Calculated properties

Q: What does transition-state theory on rev-vdW-DF2//r2SCAN+rVV10 (no better than guessing on published processes) give for the initial uptake of dichlorobis(cyclopentadienyl)hafnium after the inhibitor acetylacetone (enol) (100 Pa; a layer with a one-molecule gap in each cell wherever it stays) on bare W(110) versus amorphous Si3N4 with 4.3 NH2 and 4.3 NH per nm² (precursor at 10 Pa) (remark: this method missed its lab check on sticking probabilities; first steps on ideal surfaces, not a film's selectivity; one patch of a glass that a learned potential made; the reference surface relaxed to a lower form; the slab has a lower form; this approach missed its lab check on selectivity; uptake on W(110) may be too high)?
A: The decadic logarithm of the uptake rate ratio r(W(110))/r(Si3N4) at 150 °C is 8.1.